monoclinic hafnium oxide, barium–vacancy defect pair (Ba_Hf–V_O), charge -3, spin 1/2, on the O site with 3 Hf at a mean 2.08 Å, about C1 symmetry, nucleus: Ba with 7 O at 2.39 to 3.08 Å, part of the defect, 3.39 Å from the atom with the most spin; DD-PBE0 on HSE06 geometries; C_Q(¹³⁷Ba): -116 MHz; Voronoi atomic spin population ρ: 0.024 electrons